Simulation summary

| crystal | symmetry | case | theory | remark | result |
|---|---|---|---|---|---|
| the gas-phase insertion WH2Cp2 + SiHCl → WH(SiH2Cl)Cp2 | - | - | transition-state theory with Eckart tunneling on PW6B95-D3(BJ)//ωB97X-D3(BJ) | the same calculation in ωB97M-V missed its lab check on rates; overstated, as the saddle lies below the reactants; may be far slower at low pressure | log10 of the high-pressure-limit rate constant (cm³ molecule⁻¹ s⁻¹) at 100 °C -9.7; log10 of the high-pressure-limit rate constant (cm³ molecule⁻¹ s⁻¹) at 200 °C -10.4; log10 of the high-pressure-limit rate constant (cm³ molecule⁻¹ s⁻¹) at 300 °C -11.0; log10 of the high-pressure-limit rate constant (cm³ molecule⁻¹ s⁻¹) at 400 °C -11.5 |
| the gas-phase protolysis SiHCl2F + HF → SiHClF2 + HCl | - | - | r2SCAN-D4//ωB97X-D3(BJ) | - | ΔH_rxn at 298 K -55.6 kJ mol⁻¹ |
| crystalline GaSb (F-43m) containing 6.25 Be_Ga impurities per hundred Ga sites (1.1×10²¹ cm⁻³) | - | periodic array of neutral dopants, at the undoped r2SCAN+rVV10 lattice, no spin-orbit coupling | TASK on r2SCAN geometries | not checked against measurements | folding-corrected band slope dE/dk at the Fermi surface relative to the undoped band's 0.99; Fermi-surface spectral weight of the unfolded band 98 %; proportion of the band's wavefunction weight on Be sites at E = E_F 1.1 %; wavefunction weight of the undoped band on the replaced atom at k_F 1.5 % |
| platinum dialuminide | Fm-3m | Bi diffusion by exchange with a vacancy, on Al's site, paired with a vacancy of Al | r2SCAN | - | net Bader charge of the Bi atom in the transition state 0.33 e; Bi magnetic moment at the saddle point 0 μB; transition-state relaxation volume 8.1 Å³; shortest Bi–Pt separation in the transition-state geometry 2.69 angstrom; shortest Bi–Al separation in the transition-state geometry 3.02 angstrom |
| amorphous phase of In-Ga-Zn-O with 10:1:1 cation stoichiometry | - | 105 O atoms, defect-free, quenched sample 6 | r2SCAN | such values missed their lab check; a learned potential made the glass | absolute oxygen-17 quadrupolar coupling C_Q averaged over all oxygen atoms 3.06 MHz; magnitude of the ¹⁷O quadrupole coupling constant C_Q averaged over the 36 atoms with 3 metal nearest neighbors 4.28 MHz; magnitude of the ¹⁷O quadrupole coupling constant C_Q averaged over the 69 atoms with 4 metal nearest neighbors 2.43 MHz |
| the aqueous cleavage of the Si-O bond of SiF3-OZr(OH)3 (a cluster model of a silicate of Zr) by OH⁻ | - | 3 further explicit waters, etchant at 1 mol/L, associative path | r2SCAN-D4/SMD//B3LYP-D4 | this method missed its lab check; includes the metal's uptake of water; the metal may hold too few waters; forms with a further bridge, which can be much lower, were left out | ΔG(INT3, adduct) vs. separated reactants at 25 °C -83.1 kJ mol⁻¹; TS4 Gibbs energy ΔG referenced to the separate reactants at 25 °C (Si–O bond rupture) -50.6 kJ mol⁻¹; Gibbs free energy of the product complex relative to the separated reactants at 25 °C -82.5 kJ mol⁻¹ |
| amorphous phase of In-Ga-Zn-O with 1:1:4 cation stoichiometry | - | O atom (of a hydroxyl; neighbours Ga at 1.87 Å (which has 4 O), Ga at 1.94 Å (5 O); H at 0.990 Å; 0.99 Å from the defect) at interstitial H (charge +1; as a hydroxyl; nearest metals Zn at 2.3 Å, Ga at 2.4 Å, Zn at 2.5 Å, Ga at 2.6 Å and Zn at 3.1 Å) | HSE06 ΔSCF on r2SCAN geometries | a learned potential made the glass; includes a lasting rearrangement of the glass; without the cell's charged background, about 0.2 eV higher per unit of positive charge | oxygen 1s core-level binding energy minus its mean value in the film without defects 1.70 eV |
| first transition structure for solution-phase hydrolysis by water of the Si–N linkage of Si(NH2)3–NH2, a silicon nitride cluster model | - | 2 further explicit waters, in pure water, associative path; at this point: Si-O forms | B3LYP-D4/C-PCM | - | silicon–nitrogen separation along the bond to the leaving group 1.869 angstrom; magnitude of the imaginary vibrational frequency 122 cm^-1; Si···O distance for the bond being formed 2.582 angstrom; angle θ between the incipient bond and the bond to the leaving group (LG) 71 degrees |